HSE06 run on CaCrO4 [I41/amd] finished: N_v*K* (electrons, HSE06) = 0.9, HSE06 electron effective mass along the lightest direction = 1.29 m_0, HSE06 electron effective mass along the heaviest direction = 1.43 m_0, minimum vertical separation between the two lowest conduction bands near the CBM (HSE06) = 0.38 eV, assured N_v*K* for electrons (HSE06) = 0.9, assured conduction-band density of states effective mass at the HSE06 level = 1.32 m_0
r2SCAN run on YCo₂GaC [Cmcm] finished: modulus of elasticity in shear = 72 GPa, Young's modulus (Y) = 185 GPa
r2SCAN run on Fe₃Al₂Si₃(010) [P1̄] (remark: on (010), C next to Al and Fe, H to Fe) finished: r2SCAN dissociative adsorption energy of CH₄ (adjacent fragments) = -0.22 eV
HSEsol run on SrMg₈Hg₃Se₁₂ [P1] finished: net spin moment = 0.00 Bohr magnetons per atom
r2SCAN run on Zr₅Ga₄ [P6₃/mcm] finished: mass density = 6.97 g/cm^3, energy relative to the most stable decomposition products = 49 meV per atom, cohesive energy E_c = 5.04 eV per atom, total density of states (TDOS) at E_F = 0.85 per eV per atom
HSE06 with spin-orbit coupling where it matters, at 300 K run on double perovskite barium zinc tungstate finished: density of states effective mass for electrons m_de with the HSE06 hybrid functional = 3.50 m_0
RPBE run on Pd₂B(101) [Pnnm] finished: E_vac − E_F = 4.88 eV
HSE06, as a correction to r2SCAN+rVV10 run on chalcopyrite AGSe(110) finished: HSE06 ionisation potential (IP) for the lowest-energy facet = 5.99 eV, EA (HSE06) = 4.47 eV